Computed values

Within r²SCAN with spin–orbit coupling, Ni12Ga3Al (P4/mmm, no. 123) is found to have a MAE density of -0.0026 MJ/m³ and a magnetic anisotropy energy (MAE) of -0.0002 meV per magnetic atom.
Within r²SCAN with spin–orbit coupling, Y2MgCo2 (Cmmm, no. 65) is found to have a μ_orb of Mg (spins ∥ a) of -0.002 μB and a μ_orb of Mg (spins ∥ c) of -0.001 μB.
Ba2RhZn (P6_3/mmc, no. 194) was studied in r²SCAN+rVV10, where its EFG tensor eigenvalue V_zz for Zn equals 7.88 ×10²¹ V/m², its Zn quadrupolar coupling constant C_Q (absolute value) equals 23.3 MHz and its highest pure quadrupole resonance frequency of zinc equals 6.98 MHz.
Ir-193 Moessbauer spectrometry of Hf4Ni3Ir (Pmm2, no. 25) was studied in r2SCAN, where its Ir Mössbauer ΔE_Q equals 4.10 mm/s, its EFG tensor eigenvalue V_zz for Ir equals 26.2 ×10²¹ V/m² and its Ir quadrupolar asymmetry parameter η_Q equals 0.30.
Within DD-RSH-CAM, a vacancy on the O sublattice (V(O)) in anti-Ruddlesden-Popper Ba4Sb2O (remark: further charges may be stable; The perfect crystal gains by a distortion that a defect or a carrier set off in another calculation, so it is probably unstable at 0 K, and these numbers are for the undistorted form) is found to have a (2+/1+) CTL above the VBM of 0.37 eV and a (2+/1+) CTL below the CBM of 0.89 eV.
Within r²SCAN with HSE06 band edges, a Cl-for-O substitution (Cl(O)) in zircon-type LuVO4 (I4_1/amd, no. 141) (growth conditions most conducive to defect formation) (remark: further charges may be stable) is found to have a formation energy for E_F in the middle of the band gap of 1.06 eV.
Electrons in the conduction band of Ag3Co(CN)6 (P-31m, no. 162) was studied in HSE06 with spin–orbit coupling, where its maximum power factor divided by relaxation time at 300 K equals 19 ×10¹⁰ W/(m K² s), its maximum power factor divided by relaxation time at 600 K equals 35 ×10¹⁰ W/(m K² s) and its maximum power factor divided by relaxation time at 900 K equals 43 ×10¹⁰ W/(m K² s).
Within r²SCAN+rVV10, the interface between W(110) and LiAlO2(100) is found to have an equilibrium interface separation d_eq of 1.94 Å.
Within r2SCAN, a disordered solid solution of Ba2LaRu0.5Bi0.5O6 (P-1, no. 2) is found to have a net spin magnetic moment per atom of 0.00 μB per atom and a departure of the cell volume from Vegard's law (positive if larger) of 0.0 %.
Pd2Cu9Au (P4/mmm, no. 123) was studied in r2SCAN, where its Au quadrupolar coupling constant C_Q (absolute value) equals 18.7 MHz and its highest pure quadrupole resonance frequency of gold equals 9.33 MHz.
Within r²SCAN+rVV10, BaAl (R-3m, no. 166) is found to have a net magnetization of 0.00 μB per atom.
Within GW (G₀W₀@r²SCAN), LaCuTeS (P2_1/c, no. 14) is found to have a theoretical lowest direct bandgap of 1.22 eV, a theoretical band-gap energy (incl. SOC) of 1.07 eV and a theoretical min. direct gap (incl. SOC) of 1.07 eV.
Ba2Bi2S5 (C2/m) was studied in HSE06 with spin–orbit coupling, where its intrinsic Seebeck coefficient along the direction of highest electrical conductivity at 600 K equals 70 uV/K.
SrIrPdGaSn (P4/nmm) was studied in r2SCAN, where its Ir quadrupolar coupling constant C_Q (absolute value) equals 161 MHz and its highest pure quadrupole resonance frequency of iridium equals 80.7 MHz.
Within r2SCAN, MnAl2SeS3 (P1) is found to have a root mean square displacement (RMSD) of Mn along the crystallographic a axis at 298 K of 0.110 Å, an RMS atomic displacement (Mn, b axis, 298 K) of 0.106 Å, a r.m.s. amplitude of thermal vibration of Mn along the c-axis at T = 298 K of 0.117 Å, a root mean square displacement (RMSD) of Al along the crystallographic a axis at 298 K of 0.101 Å, an RMS atomic displacement (Al, b axis, 298 K) of 0.101 Å and a r.m.s. amplitude of thermal vibration of Al along the c-axis at T = 298 K of 0.096 Å.
Within r²SCAN+rVV10 with HSE06 band edges, PbS(100)/BP(110) (remark: this method missed its lab check) is found to have a conduction band lineup (film measured from the substrate) of -0.95 eV.
Interstitial H (H(i)) in glassy TiO2 was studied in HSE06 (remark: this method failed its lab check; a learned potential made the glass; the carrier often lies away from the defect), where its standard deviation of the (0/-1) charge transition level above the VBM across sites equals 0.18 eV and its standard deviation of the (+1/-1) charge transition level above the VBM across sites equals 0.12 eV.
Within r²SCAN with spin–orbit coupling, La2Co9Al (Cmmm, no. 65) is found to have a μ_orb of Al (spins ∥ a) of -0.004 μB, a μ_orb of La (spins ∥ c) of -0.022 μB and a μ_orb of Al (spins ∥ c) of -0.005 μB.
La2AlVO6 (P21/c) was studied in r²SCAN with spin–orbit coupling, where its MAE density equals 0.0001 MJ/m³ and its magnetic anisotropy energy (MAE) equals 0.00 meV per magnetic atom.
Within r²SCAN+rVV10, Tl3Cd2NpSe6 (C2/m, no. 12) is found to have a mean Bader atomic volume of thallium of 29.0 Å^3, a mean Bader atomic volume of cadmium of 18.2 Å^3, a mean Bader atomic volume of neptunium of 19.7 Å^3 and a mean Bader atomic volume of selenium of 30.1 Å^3.
Within r2SCAN, ZnPtF6 (R-3, no. 148) is found to have a hole polaron effective mass of 16 m₀.
A F-for-Se substitution (F(Se)) in Cu2GaAlSe4 (I-42m, no. 121) was studied in HSE06, where its (1+/0) CTL above the VBM equals 0.87 eV, its (1+/0) CTL below the CBM equals 0.49 eV, its (0/1-) CTL above the VBM equals 0.89 eV and its (0/1-) CTL below the CBM equals 0.48 eV.
CrP4 (C2/c, no. 15) was studied in r²SCAN with spin–orbit coupling, where its MAE density equals 0.0004 MJ/m³ and its magnetic anisotropy energy (MAE) equals 0.0002 meV per magnetic atom.
Hole transport in Mg2Zn3SeS4 (I-4m2, no. 119) was studied in HSE06 with spin–orbit coupling, where its Seebeck coefficient at 600 K and a carrier concentration of 1e+18 cm⁻³ equals 746 uV/K, its Seebeck coefficient at 600 K and a carrier concentration of 1e+19 cm⁻³ equals 548 uV/K, its Seebeck coefficient at 600 K and a carrier concentration of 1e+20 cm⁻³ equals 350 uV/K and its Seebeck coefficient at 600 K and a carrier concentration of 1e+21 cm⁻³ equals 156 uV/K.